Within HSE, the Zn_{Ag}^{0} defect (site 2 of 3) in La2Ag4ZnGa3 [No. 115] (simulation box of 30 atoms) is found to have a density of states N(E) averaged over approximately EF ± 0.4 eV of 0.510 states/eV per atom.
Within HSE, TaRh6Pt5 [No. 65] is found to have a density of states N(E) averaged over approximately EF ± 0.4 eV of 0.770 states/eV per atom.
B substituting for C (next to 3 Mo and 3 Ti) in Ti2MoC2Si [P-6m2] (1 in 16) was studied in HSE (remark: doubtful: the cells may differ in a second way, such as a distortion that only some of them made, so their differences needn't come from the stated change), where its density of states N(E) averaged over approximately EF ± 0.4 eV equals 0.297 states/eV per atom.
Within HSE, the Sn_{Nb} defect in NbMo3 [No. 123] (1 out of 8) is found to have a density of states N(E) averaged over approximately EF ± 0.4 eV of 0.476 states/eV per atom.